When β-Ga2O3 (C2/m) with Ti on 2.5% of the Ga sites (9.5×10²⁰ cm⁻³) (periodic array of neutral dopants, site beside 6 O, at the undoped r2SCAN lattice, no spin-orbit coupling) is calculated with LAK on r²SCAN geometries (remark: the same calculation in HSE06 missed its lab check; dopant states pin the Fermi level, so the carrier count is an estimate), the optical (conductivity) effective mass of electrons in the a direction (undoped host, RBA, same carrier density) is 0.289 m_0, the b-axis optical mass m*_opt (undoped host, rigid bands, same electron concentration) is 0.292 m_0 and the m_opt along c* of the pristine host under rigid-band electron doping to the same carrier concentration is 0.280 m_0.

We ran TASK on r²SCAN geometries on heavily germanium-doped β-Ga2O3 (C2/m) with dopants occupying 8.33% of the gallium sites (3.2×10²¹ atoms/cm³) (periodic array of neutral dopants, site beside 4 O, at the undoped r2SCAN lattice, site symmetry m, no spin-orbit coupling) (remark: the same calculation in HSE06 missed its lab check; another form is close in energy, and other methods may prefer it) and found that its optical (conductivity) effective mass of electrons in the a direction (undoped host, RBA, same carrier density) is 0.648 m_0, its b-axis optical mass m*_opt (undoped host, rigid bands, same electron concentration) is 0.576 m_0 and its m_opt along c* of the pristine host under rigid-band electron doping to the same carrier concentration is 0.571 m_0.